Simulation summary

Task: estimate the r2SCAN meta-GGA result for a (110) slab of LiNiAl2 in Fm-3m (nonmagnetic calculation).
Answer: work function 3.62 eV

Q: What does r2SCAN meta-GGA give for the (20-21) surface of WN in P63/mmc?
A: The work function is 4.66 eV.
When WN (phase not stated) is measured, the work function is 5 eV.

Q: What does r2SCAN meta-GGA give for a (211) slab of Sc2InGa2 in P4/mbm?
A: The work function is 4.21 eV.

Q: What does r2SCAN meta-GGA give for the (10-11) surface of Pt3In2 in P63/mmc?
A: The work function is 4.63 eV.